tetragonal PdNi2 (I4/mmm, no. 139) (ferromagnetic (110) planes stacked antiferromagnetically) was studied in GGA-PBE, where its net moment equals 0.00 μB per atom.